DFT results

We ran HISS on a neutral H interstitial in UAl3 (space group Pm-3m) (32-atom cell) and found that its density of electronic states g(E) within roughly 0.4 eV on either side of the Fermi level is 0.283 states/eV per atom, its cell spin magnetic moment is 0.000 μB and its largest on-site spin moment is 2.458 μB.
We ran r2SCAN on As substituting for Sb (site 1 of 2) in Sc8BiSb5 (space group I-4) (1 in 10) and found that its length of lattice vector a is 8.678 angstrom, its c is 8.714 angstrom, its mean dopant–neighbour distance over the 8 closest atoms is 2.889 angstrom and its lattice volume change on a per-atom basis is -1.386 %.
We ran rMS-RPBEl on a slab model of the (001) surface of BaSnBi2 (thickness ≈ 9 Å, indices referred to the ordered cell, P substituted for the outermost Bi) (remark: doubtful: the cells may differ in a second way, such as a distortion that only some of them made, so their differences needn't come from the stated change) and found that its density of electronic states g(E) within roughly 0.2 eV on either side of the Fermi level is 0.579 states/eV per atom.
When a HfNiGe(100) slab (space group Pnma, No. 62) (9.7 Å thick film) is calculated with r2SCAN, the surface energy is 2.40 J m-2.
When Ti3Ni3PtBi4 (space group Cm, No. 8) is calculated with r2SCAN, the orientationally averaged effective hole mass (harmonic average) is 0.720 m_0 and the enthalpy of mixing ΔH_mix from the I-42m end members Ti3Pt4Bi4 and Ti3Ni4Bi4 is 9.342 meV per atom.
We ran PBEsol on In substituting for Zn (site 3 of 3) in Zn7Al (space group P-6m2) (1 in 21) and found that its substitution energy is 0.65 eV.
We ran PBEsol on In2Ga2PAs3 (space group Fmm2, No. 42) and found that its theoretical energy gap between occupied and unoccupied states is 0.058 eV.
When a SiGe(100) slab (space group Pnnm, No. 58) (hydrogen-terminated film, 11.1 Å thick) is calculated with HSE06, the electron affinity is 3.32 eV.